Computed values

## amorphous In-Zn-O with In:Zn = 2:1, In atom (bonded to 5 O; 3.55 Å from the defect) at an O vacancy holding one H (charge -1; as H on metal; the missing O was bonded to 3 In; nearest metals In at 1.8 Å, In at 2.1 Å, In at 2.7 Å, In at 3.5 Å and In at 3.6 Å)
LAK on r²SCAN geometries results
remark: such values missed their lab check, which had only other elements; a learned potential made the glass; it may ionize in a larger cell; metals trap two of the electrons, and in HSE06 such forms are almost never as stable as charge +1
¹¹⁵In NQCC (C_Q): -161 MHz

## amorphous In-Zn-O with In:Zn = 5:1, In atom (bonded to 5 O; to 6 O without the defect; 2.63 Å from the defect) at an O vacancy (charge +2; the missing O was bonded to 4 In; nearest metals In at 2.1 Å, In at 2.4 Å, In at 2.6 Å, In at 3.1 Å and In at 3.1 Å)
r²SCAN results
remark: such values missed their lab check, which had only other elements; a learned potential made the glass
¹¹⁵In NQCC (C_Q): 172 MHz
quadrupolar asymmetry: 0.55